{"compound": "C6H6_ad + O_ad → cyclo[CCHCHCHCHCH]_ad + OH_ad on Ru(10-15)", "method": "rev-vdW-DF2", "d(C–H) at the transition state for the bond being cleaved [Å]": 1.46, "forming H-O bond distance at the TS [Å]": 1.17, "ν‡ (magnitude of the imaginary frequency, fixed slab) [cm-1]": 1177, "net Bader charge of the adsorbate at the transition state [e]": -1.17, "ZPE difference between transition state and initial state [eV]": -0.18}